First-principles data

amorphous InGaZnO₄ quenched at 3 K/ps, Ga atom (bonded to 4 O; 2.44 Å from the defect) at interstitial H (charge -1; as a hydroxyl; nearest metals Ga at 2.4 Å, Zn at 2.5 Å, Ga at 2.5 Å, Zn at 2.7 Å and Zn at 2.8 Å) by r²SCAN (remark: such values missed their lab check; a learned potential made the glass; it may ionize in a larger cell; metals trap two of the electrons, and in HSE06 such forms are almost never as stable as charge +1; includes a lasting rearrangement of the glass) → ⁷¹Ga quadrupolar coupling constant C_Q -21.8 MHz, asymmetry parameter of the nuclear quadrupole interaction 0.16